- Fe2Pt2PdNi (No. 8), (010) face, t_film = 5.7 Å: PBEsol magnetization M 1.4 μB per atom
- Zr3RuFe2 (No. 123), (101) face, t_film = 9.0 Å: r2SCAN magnetization M 0.4 μB per atom
- double perovskite Sr2IrCuO6, (100) face, t_film = 10.6 Å: r2SCAN (remark: not the ground state; doubtful) magnetization M 0.2 μB per atom
- MnCoNi2 (No. 139), (100) face, t_film = 3.5 Å: PBEsol magnetization M 1.8 μB per atom
- MnCu3Al4 (No. 123): PBEsol magnetization M 0.1 μB per atom
- LiUN2 (No. 141), (001) face, t_film = 13.8 Å: PBEsol+D3(BJ) magnetization M 0.2 μB per atom
- Fe6PtPdNi2 (No. 99), (110) face, t_film = 3.7 Å: r2SCAN magnetization M 2.1 μB per atom
- NiVO4 (No. 12): r²SCAN+rVV10 magnetization M 0.2 μB per atom
- HfMoSn2Se8 (No. 12), two-dimensional structure, 2-layer slab: r²SCAN+rVV10 (remark: not the ground state) magnetization M 0.2 μB per atom
- MnAgIn2S4 (No. 121): vdW-DF2 magnetization M 0.5 μB per atom
- LaNiO3 (No. 167), (11-20) face, t_film = 8.1 Å: HSEsol magnetization M 0.2 μB per atom
- Co (cobalt) (No. 191), (0001) face, t_film = 4.0 Å: r2SCAN magnetization M 1.9 μB per atom
- Gd2CuO4 (gadolinium cuprate) (No. 139), (100) face, t_film = 7.7 Å: PBEsol magnetization M 2.0 μB per atom
- MnPt6Ni5 (No. 10), (001) face, t_film = 12.9 Å: HISS (remark: doubtful: the cells may be in different spin or electronic states, so their differences needn't come from the stated change) magnetization M 1.0 μB per atom
- Ni3Fe (No. 129), (100) face, t_film = 3.7 Å: r2SCAN magnetization M 1.4 μB per atom
- Sr2IrO3, thin (100)-oriented layer, ~7 Å thick, indexed on the ordered crystal's axes, outermost Ir replaced by Cu: PBEsol (remark: doubtful) magnetization M 0.1 μB per atom
- Fe2Pd3Ni (No. 12), (100) face, t_film = 3.9 Å: PBEsol magnetization M 1.4 μB per atom
- MnFeB3 (No. 63), (001) face, t_film = 5.9 Å: HSE06 magnetization M 1.0 μB per atom
- Fe4Pt3Ni (No. 123), (110) face, t_film = 5.6 Å: HSE06 magnetization M 1.9 μB per atom
- TaRu3, thin (0001)-oriented layer, thickness ≈ 9 Å, Co substituted for the outermost Ru: v2-sregTM magnetization M 0.5 μB per atom
- Gadox (Gd2O2S), (11-20) face, t_film = 7.6 Å: r2SCAN magnetization M 2.8 μB per atom
- Zr2Mn3Ge4 (No. 69): r²SCAN-L magnetization M 0.6 μB per atom
- TiCr2, thin (10-10)-oriented layer, thickness ≈ 8 Å, Mn substituted for the outermost Cr: PBEsol magnetization M 0.1 μB per atom
- MoRu2Co (No. 187), (11-20) face, t_film = 5.4 Å: HSE06 magnetization M 1.0 μB per atom
- RbAmO2F2 (No. 166), (11-20) face, t_film = 4.2 Å: PBEsol magnetization M 0.7 μB per atom
- L12 triiron aluminide (No. 221): HSE06 magnetization M 2.1 μB per atom; vs expt.: Fe3Al (Fm-3m): saturation moment per atom = 1.3 μB
- DyCuAs2 (No. 129): LDA+U magnetization M 1.2 μB per atom
- MnPd4Al5 (No. 123), (101) face, t_film = 11.8 Å: PBEsol magnetization M 0.2 μB per atom
- MnFe2Ga (No. 71): HSE06 magnetization M 2.4 μB per atom
- BaSr2IrO6 (C2/m): MS0 magnetization M 0.0 μB per atom
- Zr3Mn2Zn (No. 123), (101) face, t_film = 6.0 Å: PBEsol magnetization M 0.5 μB per atom
- MnFeIr6 (P4/mmm): r2SCAN magnetization M 0.7 μB per atom